{"formula": "CsRbLi4F6", "sg": "Cmmm", "xc": "PBEsol+D3(BJ)", "formation energy [eV per atom]": -3.03}
{"formula": "NiZnTe", "sg": "P4/nmm", "xc": "MACE-MPA-0 (machine-learned potential)", "formation energy [eV per atom]": -0.11}
{"formula": "ordered Cd1.5Zn1.5OTe2", "sg": "Cm", "xc": "r²SCAN", "formation energy [eV per atom]": -0.59}
{"formula": "LaTiNi2Ge2", "sg": "P-3m1", "xc": "LAK", "formation energy [eV per atom]": -0.71}
{"formula": "Ti3SnC", "sg": "Pm-3m", "xc": "PBEsol", "formation energy [eV per atom]": -0.67}
{"formula": "TiNi4Pt", "sg": "F-43m", "xc": "SevenNet-l3i5 (machine-learned potential)", "formation energy [eV per atom]": -0.44}
{"formula": "LiInAs", "sg": "P-3m1", "xc": "MS2", "remark": "doubtful: it includes the strain energy of another functional's geometry", "formation energy [eV per atom]": -0.44}
{"formula": "BaSrN2Cl", "sg": "P-1", "xc": "r2SCAN+D3(BJ)-ATM", "formation energy [eV per atom]": -1.46}
{"formula": "CaHgNi4", "sg": "F-43m", "xc": "PET-OMat-S (machine-learned potential)", "formation energy [eV per atom]": -0.11}
{"formula": "ordered Sr0.5Ca0.5Br2", "sg": "Cmmm", "xc": "LDA", "formation energy [eV per atom]": -2.36}
{"formula": "SrLaAgSSe2", "sg": "Cmcm", "xc": "PBEsol", "formation energy [eV per atom]": -1.62}
{"formula": "double perovskite Sr2AlTaO6", "sg": "Fm-3m", "xc": "r2SCAN+D3(BJ)-ATM", "formation energy [eV per atom]": -3.42}